DFT results

According to r2SCAN+rVV10, Ta/W(110) (single adatom, 1.5% biaxial compression) has an adatom–W bond length (shortest) at the lowest-barrier diffusion transition state of 2.47 angstrom, an adatom z coordinate at the saddle point of the easiest hop, with the clean surface's topmost atom at z = 0 of 1.98 angstrom, a QTAIM (Bader) charge at the saddle point of the lowest-barrier hop of 0.35 e and an adatom spin moment magnitude (Hirshfeld) at the lowest-barrier hopping saddle point of 0.00 Bohr magnetons.